DFT results

An oxygen monovacancy in baddeleyite-type hafnium(IV) oxide (charge +1, spin 1/2, on the O site with 3 Hf at a mean 2.08 Å, about C1 symmetry, nucleus: O with 3 Hf at 2.05 to 2.11 Å, 3.65 Å from the atom with the most spin) was studied in HSE06, where its isotropic ¹⁷O hyperfine coupling a equals -10.1 MHz, its axial ¹⁷O hyperfine coupling b (A∥ = a + 2b) equals -2.99 MHz, its quadrupole coupling eQVzz/h of ¹⁷O equals 0.72 MHz, its field-gradient asymmetry η equals 0.69, its net spin on the atom (in its Voronoi cell) equals 0.043 electrons and its net s spin on the atom (in its PAW sphere) equals 0.001 electrons.